compound & space group & system & method & remark & result \\
\hline
ordered Cs$_{0.5}$Li$_{1.5}$S & P$\bar{3}$m1 & - & WC & - & C13 6.27 GPa; C33 8.56 GPa; C44 5.74 GPa; Poisson's ratio (Hill) 0.285; polycrystalline longitudinal sound velocity 2.728 km/s; polycrystalline transverse sound velocity 1.496 km/s \\
Li2O & Fm-3m & +2% biaxial strain in the (111) plane, other dimensions held & PET-MAD-S 1.6 (machine-learned potential) & - & elastic strain energy 4.412 meV/atom; mean in-plane stress σ$_{∥}$ (positive = tensile) 4.263 GPa \\
WS$_{3}$ (tungsten trisulfide) & P4/ncc & - & LAK & doubtful: it includes the strain energy of another functional's geometry & formation energy from the elements -0.41 eV atom⁻¹ \\
ZB indium phosphide & - & +0.5% biaxial strain parallel to (001) & PBEsol+D3(BJ) & - & elastic strain energy 0.344 meV/atom; mean in-plane stress σ$_{∥}$ (positive = tensile) 0.432 GPa \\
PdCoSi4 & R-3m & - & PET-OMat-S (machine-learned potential) & - & formation energy from the elements -0.34 eV atom⁻¹ \\
PbCdSi & P6$_{3}$/mmc & - & MS2 & - & computed energy gap 0.00 eV \\
VTiO$_{4}$ & Cmmm & - & SevenNet-l3i5 (machine-learned potential) & - & volume 10.5 Å3/atom \\
TiZrPb$_{2}$Se$_{6}$ & Cm & - & GGA-PBEsol & - & volume 27.4 Å3/atom \\
ZnSnCaO$_{3}$ & P4mm & at 1 GPa & rev-vdW-DF2 & - & lattice parameter a 3.931 Å; length of lattice vector c 11.77 Å; crystal density 4.971 g/cm^3; mean NN distance 2.129 Å; shortest bond length from Ca to its first coordination sphere 2.265 Å; distance from Ca to its farthest first-shell neighbor 2.268 Å \\
La2TiNiO6 & P4/mmm & - & CHGNet 0.3.0 (machine-learned potential) & - & C44 28.28 GPa; Poisson's ratio (Hill) 0.356; polycrystalline longitudinal sound velocity 5.986 km/s; polycrystalline transverse sound velocity 2.832 km/s; elastic Debye temperature θ$_{D}$ 412.1 K \\
ordered GeS$_{0.5}$Se$_{0.5}$ & - & freestanding sheet, ε$_{biax}$ = -1.2% in plane & HSE06@PBE & - & electron affinity χ 3.16 eV \\
Sc2InN3 & Immm & +2.4% biaxial strain in the (001) plane, other dimensions held & HSE & - & computed energy gap 2.29 eV \\
NiRuGe$_{2}$ & P4/mmm & applied [110]–[001] shear of +5.4% & GGA-PBE & - & density of electronic states g(E) within roughly 0.2 eV on either side of the Fermi level 0.541 states/eV per atom; average v$_{F}$ 3.970 10⁵ m/s; elastic strain energy 3.717 meV/atom; shearing stress (τ) 1.767 GPa \\
TiAl (titanium aluminide) & P$\bar{6}$m2 & -3% biaxial strain parallel to (0001) & GGA-PBEsol & doubtful & elastic strain energy 21.88 meV/atom \\
Al$_{8}$Cu$_{2}$PtRu & C2 & - & revPBE & - & volume 15.8 Å3/atom \\
Ti$_{3}$SrBa$_{2}$O$_{9}$ & Cmmm & - & GGA-PBEsol & - & distance from Sr to its farthest first-shell neighbor 2.791 Å \\
ordered Si$_{1.5}$Ge$_{0.5}$C & Imm2 & - & MS2 & - & density of electronic states g(E) within roughly 0.2 eV on either side of the Fermi level 0.128 states/eV per atom \\
Hf$_{2}$CaO$_{5}$ & Cmcm & +0.75% biaxial strain parallel to (001) & r²SCAN & - & volume 14.5 Å3/atom \\
SnHfO$_{4}$ & Cmmm & -1% strain applied along the [010] axis & rSCAN & - & CBM effective mass 0.36 m0 \\
Na7LiB4O10 & P1 & -2% biaxial strain in the (001) plane & GGA-PBE & - & CBM effective mass 0.54 m0 \\
ordered CdSe$_{0.5}$Te$_{0.5}$ & P$\bar{6}$m2 & at 1.5 GPa & GGA-PBEsol & - & volume 24.3 Å3/atom \\
SnGeSi & P3m1 & -2% strain applied along the [11$\bar{2}$0] axis & GFN1-xTB (tight binding) & - & volume 26.0 Å3/atom \\
1T-HfSe2 & P-3m1 & +2% biaxial strain in the (0001) plane & DFT-LDA & - & volume 24.1 Å3/atom \\
SnIn & P6$_{3}$/mmc & - & r²SCAN & - & density of electronic states g(E) within roughly 0.2 eV on either side of the Fermi level 0.519 states/eV per atom \\